{"formula": "the reaction SiH3Cl* → SiH2Cl* + H* on Si-terminated IrSi(011) (axes b < a < c) precovered with 19.1 Ir per nm²", "case": "1.57 nm² cell", "xc": "harmonic transition-state theory on RPBE//rev-vdW-DF2", "remark": "an adsorbed state may be short-lived; the saddle is mainly another motion than the bond's breaking", "log₁₀(k_−1/s⁻¹), reverse step, per site with θ = 1 for each reacting adsorbate, T = 300 °C": -4.1}
{"formula": "monoclinic HfO2", "sg": "P21/c, monoclinic", "case": "hydrogen–vacancy complex (H_i–V_O), O site with Hf coordination number 3 and average bond distance 2.08 Å, supercell moment 1 μB for charge 0, 0 μB for charge -1, metastable atomic arrangement for charge -1", "xc": "DD-r2SCAN", "remark": "one charge is never the lowest (negative U); one vibration describes it poorly; such barriers missed their lab check, and real ones can be far lower", "classical electron-capture energy barrier from the crossing of the configuration-coordinate curves, initial charge 0 [eV]": 0.02, "Marcus barrier for electron capture in charge state 0 [eV]": 0.05}
{"formula": "ZrSi2", "sg": "Cmcm, orthorhombic", "case": "vacancy-mediated rhodium diffusion, substitutional on the Si site, bound to V_Si, lattice parameters c < a < b", "xc": "optB86b-vdW on r2SCAN geometries", "remark": "the same calculation in r2SCAN missed its lab check", "activation energy of diffusion at a fixed vacancy concentration [eV]": 1.61}
{"formula": "clean Ge(100)-p(2×2) with buckled dimers", "case": "C atom (in CH3In; bonded to 3 H and In) of the adsorbed product of the step InMe2* → InMe* + Me* (earlier: InMe3 dissociates at its bond to Me), at a coverage of 0.78/nm²", "xc": "r2SCAN ΔSCF on r2SCAN+rVV10 geometries", "remark": "its lab check passed, but had no case like this; the product may have lower forms", "C 1s BE (vs. E_vac of the adsorbate-free surface, one-point calibration to experiment) [eV]": 288.22}